crystal; system; functional; remark; IR intensity per cell with the field normal to the surface [km/mol]
α-cristobalite SiO2(101) surface with 4.9 single silanol groups per nm²; band of the O-H stretch of weakly hydrogen-bonded OH bonded to Hf and Si (one mode per cell) at the reacting site after the step O-Hf(OMe)3* + H2S → O-Hf(OMe)2(SH)* + MeOH (earlier: Hf(OMe)4 monomer binds at O-H and loses OMe as MeOH), 1.6 nm² surface cell; r2SCAN+rVV10; "not checked against measurements; the product may have lower forms"; 27